Simulation summary

crystal  space group  method  absolute value of the nuclear quadrupole coupling constant of barium [MHz]  highest-frequency Ba NQR line [MHz]
RbBaHgBr5  C2/c, #15  r2SCAN+rVV10  58.6  29.3